Simulation summary

Ti6N2O [P-31m], neutral Ti interstitial, 27-atom cell, from the pure elements by r2SCAN (remark: doubtful) => energy of formation 5.2 eV
CaNiSi$_{2}$ [P6$_{3}$/mmc] by SevenNet-0 (machine-learned potential) => bulk modulus B 72 GPa
Sc$_{8}$C$_{3}$N [R$\bar{3}$m], neutral C vacancy, 24-atom cell, from the pure elements by r2SCAN+rVV10 (remark: doubtful: it includes the strain energy of another functional's geometry) => energy of formation 2.4 eV
K2NiF4-type Sr$_{2}$VO$_{4}$, Co on the vanadium site, 1 in 5 by PBEsol => density of states N(E) averaged over approximately E$_{F}$ ± 0.4 eV 0.291 states/eV per atom, DOS spin polarization near E$_{F}$ 62.42 %, total spin magnetic moment of the cell 2.994 Bohr magnetons, highest spin magnetic moment among all atomic sites 0.574 Bohr magnetons
AgZn$_{2}$GaS$_{4}$, (100) film, about 11 Å thick ({110} on the underlying tetragonal axes), with O for the outermost S by PBEsol => average distance from each atom to its closest neighbor 2.140 Å, separation of the outermost nuclei along the surface normal 10.05 Å, nearest-neighbour separation between a substitutional atom and the host film 1.782 Å
Bi4SeS2Te3 [Pm] by r2SCAN+D3(BJ) => atomic volume 31 Å³/atom
Li$_{2}$TeCl$_{6}$ [P$\bar{3}$1m] by rVV10 => lowest zone-center optical phonon frequency (negative if imaginary) 79.77 cm⁻¹
YV$_{2}$Al$_{4}$ [I4/mmm] by PBEsol => formation energy -0.4 eV per atom
RuSbAs [P2$_{1}$/c] by PBEsol => atomic volume 19 Å³/atom
wurtzite GaP(11$\bar{2}$0) slab, 7.7 Å film by r2SCAN => ionisation energy 5.8 eV [lab value: GaP (F-43m): ionisation energy 6 eV (approximate)]
Hg$_{3}$Zn$_{3}$Se$_{4}$Te$_{2}$ [Cm] by r2SCAN => formation energy -0.4 eV per atom
Sn5S8Se2 [P-3m1], Cl substituting for S (site 3 of 4), 1 in 24 by rVV10 (remark: doubtful) => total spin magnetic moment of the cell 0.235 Bohr magnetons, highest spin magnetic moment among all atomic sites 0.023 Bohr magnetons
Au7CuAl2 [I4/mmm], (100) surface, 8.3 Å film by PBEsol => surface formation energy 1.0 J m⁻²
SrBiO$_{2}$Cl(010) slab [P2$_{1}$/m], 4.2 Å film by TM (remark: doubtful: it includes the strain energy of another functional's geometry) => surface formation energy 0.5 J m⁻²
AlBP$_{2}$ [Pmn2$_{1}$] by HSE06 => formation energy -0.4 eV per atom
ordered Sn$_{0.4}$Ge$_{0.6}$S$_{0.2}$Te$_{0.7}$Se$_{0.1}$ [Pm] by MACE-MPA-0 (machine-learned potential) => mixing energy relative to Sn$_{2}$Ge$_{3}$SSe$_{4}$ and Sn$_{2}$Ge$_{3}$STe$_{4}$ in the R3m structure 5.788 meV atom⁻¹
Hf$_{2}$TiGa$_{2}$(100) slab [P4/mbm], 3.5 Å film by r2SCAN => net spin moment 0.7 μB per atom
PtCuAl [P-3m1] by r2SCAN+SOC => computed band gap 0.0 eV
LiCa$_{2}$TcH$_{6}$ [Fm$\bar{3}$m], Fe on the Tc site, 1 in 4 by PBEsol+SOC => total spin magnetic moment of the cell 1.001 Bohr magnetons, highest spin magnetic moment among all atomic sites 0.738 Bohr magnetons, magnitude of the largest atomic orbital magnetic moment 0.022 Bohr magnetons
ordered Hf$_{0.5}$Zr$_{0.5}$TaSn [Fmm2] by PET-OMat-S (machine-learned potential) => bulk modulus B 130 GPa
CsRbCd2Sb2 [P4mm], In substituting for Cd, 1 in 8 by PBEsol => substitution energy E$_{sub}$ 0.1 eV
Nb$_{2}$GaC [R$\bar{3}$m] by r2SCAN => lattice parameter a 3.148 Å, cell parameter along the c axis 20.43 Å
Pd$_{5}$Cu$_{2}$Sb [C2/m], neutral Pd vacancy (next to 8 Pd and 4 Sb), 32-atom cell by PBEsol => density of states N(E) averaged over approximately E$_{F}$ ± 0.4 eV 0.417 states/eV per atom
Nb2RhAl3 [P63/mmc] by PET-OMat-S (machine-learned potential) => C$_{44}$ 103.0 GPa, isotropic Poisson ratio (VRH) 0.241, aggregate compressional wave velocity V$_{P}$ 6.547 km/s, S-wave velocity of the polycrystalline material 3.824 km/s, Debye temperature from elastic constants 504.4 K
FrAgF$_{5}$(100) slab [C2/m], 4.4 Å film by PBEsol => surface formation energy 0.1 J m⁻²
K$_{2}$NiBr$_{5}$ [P4/mmm] by r2SCAN (remark: doubtful: the cell's symmetry or starting geometry may have kept it from a lower structure) => density of states N(E) averaged over approximately E$_{F}$ ± 0.4 eV 0.201 states/eV per atom, DOS spin polarization near E$_{F}$ 34.83 %, highest spin magnetic moment among all atomic sites 0.283 Bohr magnetons
Zr$_{5}$Rh$_{4}$Cu [P4/mmm] by SG4 => density of states N(E) averaged over approximately E$_{F}$ ± 0.2 eV 0.909 states/eV per atom
In4SeS3 [P1] by rev-vdW-DF2 => directionally averaged hole effective mass (harmonic mean) 0.314 m_e, mixing energy relative to InSe and InS in the C2/m structure 4.397 meV atom⁻¹
MnAu$_{5}$Al [P4/mmm], neutral Mn on the Al site, 28-atom cell by r2SCAN => average outward displacement of the defect's nearest neighbors 0.046 Å, largest host-atom relaxation distance 0.070 Å
SrMg6Ge2 [P4/mmm], Zn substituting for Ge, 1 in 8 by MS-B86bl => density of states N(E) averaged over approximately E$_{F}$ ± 0.4 eV 0.325 states/eV per atom
Cr$_{2}$ZnC [P6$_{3}$/mmc], neutral Zn vacancy, 32-atom cell by r2SCAN (remark: doubtful) => total spin magnetic moment of the cell 25.09 Bohr magnetons, highest spin magnetic moment among all atomic sites 2.259 Bohr magnetons
Rb$_{2}$TeCl$_{2}$Br$_{4}$ [I4/m] by HSEsol+SOC => electron band mass 0.49 m_e